Calculated properties

Task: estimate the SevenNet-l3i5 (machine-learned potential) result for Ti3Ni4Ge2Sn2 in Immm.
Answer: heat of formation -0.42 eV/atom

Q: What does PET-OMat-S (machine-learned potential) give for Ti₃Rh₆FeCo₂ in C2/m, #12 (remark: not the ground state)?
A: The transverse elastic wave velocity in the polycrystal is 3.058 km s⁻¹ and the Debye temperature derived from elastic moduli is 424.4 K.

Task: estimate the r²SCAN+D3(BJ)-ATM result for corundum-type indium(III) oxide.
Answer: calculated widest band gap in the vicinity of the Fermi level 1.837 eV and calculated highest occupied to lowest unoccupied eigenvalue gap 1.837 eV
As measured, it has an optical gap of 3.7 eV (corundum (α)).

Q: What does HISS give for Nb₃B₂ in P4/mbm, #127?
A: The near-Fermi-level density of states (DOS, window half-width ≈ 0.2 eV) is 0.211 states/eV per atom.

Q: What does B1WC give for Fe substituting for Co (7-fold site) in Ta4Co5Sb5 in I-4 (1 in 10)?
A: The calculated widest band gap in the vicinity of the Fermi level is 1.461 eV, the calculated highest occupied to lowest unoccupied eigenvalue gap is 1.461 eV, the net spin magnetisation per cell is 1 μ_B and the largest local spin magnetic moment μ_spin is 1.366 μ_B.

Q: What does r²SCAN+rVV10 give for RbAlPH(112̄0) in P6₃mc, #186 (9.9 Å thick film)?
A: The IP is 3.55 eV.

Task: estimate the r²SCAN result for a P atom occupying a S lattice site (P_{S}) (6-fold site) in AgBi₂S₃F in P2₁/m, #11 (1-in-12 replacement).
Answer: length of lattice vector a 7.439 Å, lattice parameter b 3.954 Å, cell parameter along the c axis 10.80 Å, average of the 6 shortest interatomic distances from the doping site 2.740 Å and relative variation of the volume per atom -0.503 %

Task: estimate the rev-vdW-DF2 result for a Zr atom occupying a Hf lattice site (Zr_{Hf}) in HfPdCuGa in F4̄3m, #216 (1-in-8 replacement).
Answer: near-Fermi-level density of states (DOS, window half-width ≈ 0.4 eV) 0.375 states/eV per atom